Computed values

Hf2PdGa (space group Amm2) | r2SCAN | volume-normalized absorption cross section of a small nanosphere in water (400–700 nm) 18 μm²/μm³ | volume-normalized absorption cross section of a small nanosphere in water (700–1350 nm) 5.6 μm²/μm³
Sc$_2$HfGa$_6$ (space group P6/mmm) | r2SCAN | volume-normalized absorption cross section of a small nanosphere in water (400–700 nm) 11 μm²/μm³ | volume-normalized absorption cross section of a small nanosphere in water (700–1350 nm) 5.0 μm²/μm³
CaMg2CuAu4 (space group R-3m) | r2SCAN | volume-normalized absorption cross section of a small nanosphere in water (400–700 nm) 21 μm²/μm³ | volume-normalized absorption cross section of a small nanosphere in water (700–1350 nm) 3.0 μm²/μm³
MgZnAl4 (space group Cmc21) | r2SCAN | volume-normalized absorption cross section of a small nanosphere in water (400–700 nm) 3.8 μm²/μm³ | volume-normalized absorption cross section of a small nanosphere in water (700–1350 nm) 1.2 μm²/μm³
SrMg2Ir2B (space group P4/mmm) | r2SCAN | volume-normalized absorption cross section of a small nanosphere in water (400–700 nm) 16 μm²/μm³ | volume-normalized absorption cross section of a small nanosphere in water (700–1350 nm) 9.5 μm²/μm³
ScZrAg$_6$ (space group C2/m) | r2SCAN | volume-normalized absorption cross section of a small nanosphere in water (400–700 nm) 22 μm²/μm³ | volume-normalized absorption cross section of a small nanosphere in water (700–1350 nm) 6.2 μm²/μm³
Ba$_4$Cu$_3$O$_6$Se (space group Im$\bar{3}$m) | r2SCAN | volume-normalized absorption cross section of a small nanosphere in water (400–700 nm) 7.4 μm²/μm³ | volume-normalized absorption cross section of a small nanosphere in water (700–1350 nm) 15 μm²/μm³
Zr4Co3Ga16 (space group P4/mmm) | r2SCAN | volume-normalized absorption cross section of a small nanosphere in water (400–700 nm) 11 μm²/μm³ | volume-normalized absorption cross section of a small nanosphere in water (700–1350 nm) 4.1 μm²/μm³
ZnSc5Se4 (space group I4/m) | r2SCAN | volume-normalized absorption cross section of a small nanosphere in water (400–700 nm) 28 μm²/μm³ | volume-normalized absorption cross section of a small nanosphere in water (700–1350 nm) 8.0 μm²/μm³
Ta$_3$Rh$_2$Ir (space group P4/mmm) | r2SCAN | volume-normalized absorption cross section of a small nanosphere in water (400–700 nm) 10 μm²/μm³ | volume-normalized absorption cross section of a small nanosphere in water (700–1350 nm) 6.9 μm²/μm³
YMg$_4$Au (space group P$\bar{6}$2m) | r2SCAN | volume-normalized absorption cross section of a small nanosphere in water (400–700 nm) 19 μm²/μm³ | volume-normalized absorption cross section of a small nanosphere in water (700–1350 nm) 4.6 μm²/μm³
HfZrMoCu (space group F$\bar{4}$3m) | r2SCAN | volume-normalized absorption cross section of a small nanosphere in water (400–700 nm) 15 μm²/μm³ | volume-normalized absorption cross section of a small nanosphere in water (700–1350 nm) 3.6 μm²/μm³
Li2SbSe3 (space group C2/m) | r2SCAN | volume-normalized absorption cross section of a small nanosphere in water (400–700 nm) 6.2 μm²/μm³ | volume-normalized absorption cross section of a small nanosphere in water (700–1350 nm) 5.5 μm²/μm³
GdAg$_2$ (space group I4/mmm) | r2SCAN | volume-normalized absorption cross section of a small nanosphere in water (400–700 nm) 22 μm²/μm³ | volume-normalized absorption cross section of a small nanosphere in water (700–1350 nm) 6.5 μm²/μm³
CePd6Bi (space group P4/mmm) | r2SCAN | volume-normalized absorption cross section of a small nanosphere in water (400–700 nm) 11 μm²/μm³ | volume-normalized absorption cross section of a small nanosphere in water (700–1350 nm) 5.4 μm²/μm³
Zr3IrC (space group Cmcm) | r2SCAN | volume-normalized absorption cross section of a small nanosphere in water (400–700 nm) 16 μm²/μm³ | volume-normalized absorption cross section of a small nanosphere in water (700–1350 nm) 5.0 μm²/μm³
SrPdIn6 (space group P4/mmm) | r2SCAN | volume-normalized absorption cross section of a small nanosphere in water (400–700 nm) 13 μm²/μm³ | volume-normalized absorption cross section of a small nanosphere in water (700–1350 nm) 5.1 μm²/μm³
CaCu5-type YFe5 (space group P6/mmm) | r2SCAN | volume-normalized absorption cross section of a small nanosphere in water (400–700 nm) 16 μm²/μm³ | volume-normalized absorption cross section of a small nanosphere in water (700–1350 nm) 5.5 μm²/μm³
Y3Rh2Pt (space group P4/mmm) | r2SCAN | volume-normalized absorption cross section of a small nanosphere in water (400–700 nm) 26 μm²/μm³ | volume-normalized absorption cross section of a small nanosphere in water (700–1350 nm) 6.0 μm²/μm³
NbCo$_2$B$_2$ (space group I4/mmm) | r2SCAN | volume-normalized absorption cross section of a small nanosphere in water (400–700 nm) 15 μm²/μm³ | volume-normalized absorption cross section of a small nanosphere in water (700–1350 nm) 4.3 μm²/μm³
Y$_3$RuIr$_2$ (space group P$\bar{3}$m1) | r2SCAN | volume-normalized absorption cross section of a small nanosphere in water (400–700 nm) 24 μm²/μm³ | volume-normalized absorption cross section of a small nanosphere in water (700–1350 nm) 4.9 μm²/μm³
La2Au4ZnGa3 (space group P-4m2) | r2SCAN | volume-normalized absorption cross section of a small nanosphere in water (400–700 nm) 24 μm²/μm³ | volume-normalized absorption cross section of a small nanosphere in water (700–1350 nm) 5.5 μm²/μm³
Y2MgPd4Ga3 (space group P-4m2) | r2SCAN | volume-normalized absorption cross section of a small nanosphere in water (400–700 nm) 28 μm²/μm³ | volume-normalized absorption cross section of a small nanosphere in water (700–1350 nm) 4.5 μm²/μm³
YRuRh$_2$B (space group P4/mmm) | r2SCAN | volume-normalized absorption cross section of a small nanosphere in water (400–700 nm) 9.9 μm²/μm³ | volume-normalized absorption cross section of a small nanosphere in water (700–1350 nm) 6.4 μm²/μm³